Calculated properties

| Crystal | Case | Theory | Remark | Isotropic ²⁷Al hyperfine coupling a [MHz] | Axial ²⁷Al hyperfine coupling b (A∥ = a + 2b) [MHz] |
|---|---|---|---|---|---|
| alpha-Al₂O₃ | Al-site Cr, charge -1, spin 2, about C1 symmetry, nucleus: Al with 6 O at 1.85 to 1.99 Å, 3.47 Å from the atom with the most spin | r2SCAN on HSE06 geometries | the isotropic part lacks core polarization | 3.12 | 0.57 |